r2SCAN gives BaAuZn₂Al in #107 an ε2^inter(3 eV) of 5.9 and an ε2^inter(5 eV) of 5.1.
r2SCAN+rVV10 predicts that PbPu2Cl8 in C2/m has a net spin moment of 0.00 Bohr magnetons per atom.
r2SCAN gives Rh₆PdPt in #123 an unscreened Drude plasma energy of 7.69 eV, a smallest eigenvalue of the unscreened plasma frequency tensor of 7.40 eV, a first (lowest) plasmon energy of 8.68 eV, a −Re(ε)/Im(ε) at a wavelength of 633 nm of 1.1, an αs (opaque sample) of 16 % and a VLT (10 nm film) of 12 %.
r2SCAN gives Nb2VGe6 in C222 an elastic modulus c44 of 108 GPa, an elastic modulus c55 of 112 GPa and an elastic modulus c66 of 112 GPa.